formula & space group & theory & Bader partial charge averaged over Ca sites [e] & Bader partial charge averaged over Cu sites [e] & Bader partial charge averaged over Ag sites [e] \\
\hline
Ca$_{2}$CuAg & Amm2 & r²SCAN & 1.33 & -1.22 & -1.43 \\